## CrRu<sub>3</sub> (P6<sub>3</sub>/mmc, No. 194), (0001) face, 4.2 Å film
PBEsol results
surface energy σ: 2.71 J/m2